Calculated properties

According to ωB97X-V, the activated complex through which Co(CH2CHCH2)(CO)3 and SiCl4 exchange ligands in the gas phase to form CoCl(CO)3 and SiCl3CH2CHCH2 (singlet pathway, elementary step 2 of 2) has a Si-C internuclear distance for the bond formed in going from reactants to products of 2.01 Å and a Mayer bond order of the Si–C bond formed in the reaction of 0.79.